{"compound": "4H-silicon", "space_group": "P63/mmc", "method": "MEAM (force field)", "bulk modulus [GPa]": 101, "experimental value": "Si (Fd-3m): bulk modulus 97.9 GPa (diamond anvil XRD)"}
{"compound": "HgZnTe2", "space_group": "R3m", "system": "(0001) plane strained biaxially by +2.4%", "method": "GGA-PBEsol", "frequency of the lowest Γ-point optical mode (negative values denote imaginary frequencies) [1/cm]": 24.55}
{"compound": "NbMoNi6", "space_group": "P-6m2", "system": "pressurized to 2.5 GPa", "method": "PBEsol+SOC", "calculated E_gap [eV]": 0.00}
{"compound": "germanium(IV) nitride", "space_group": "I-43d", "system": "(110) plane strained biaxially by -0.75%", "method": "GGA-PBE", "elastic strain energy [meV/atom]": 1.712, "average of the two in-plane principal stresses (tension taken as positive) [GPa]": -2.960}